Computed values

Calculations on an isolated sheet of WMo$_{2}$S$_{3}$Se$_{3}$ with r2SCAN (remark: doubtful: it includes the strain energy of another functional's geometry) yield a mixing energy relative to isostructural WSSe and MoSSe sheets of -1.950 meV/atom.
With r2SCAN, we obtain for an isolated sheet of W$_{2}$MoS$_{3}$Se$_{3}$ (remark: doubtful: it includes the strain energy of another functional's geometry) a mixing energy relative to isostructural WSSe and MoSSe sheets of -1.895 meV/atom.